| Compound | Symmetry | System | Functional | Remark | Migration barrier for diffusion within the (001) plane (without zero-point energy) [eV] | Migration barrier for diffusion within the (001) plane (with zero-point energy from r2SCAN) [eV] |
|---|---|---|---|---|---|---|
| niobium trialuminide | I4/mmm, #139 | interstitial F diffusion | RPBE on rescaled r²SCAN geometries | not checked against measurements; a lower path may have been missed; the barrier differs much at the rougher settings that chose the path | 0.32 | 0.30 |